NaZr8TaC8Sb2 [R-3m] was studied in DFT (r2SCAN), where its net spin moment equals 0.00 μB per atom.
Within hybrid DFT (HSE06), triclinic Co23BeO24 [No. 1] (remark: the magnetic order is undecided) is found to have a maximum local magnetic moment of 2.48 μ_B, a μ0M of 0.06 T and an energy of the lowest non-ferromagnetic order relative to the ferromagnetic state of -55 meV per magnetic atom.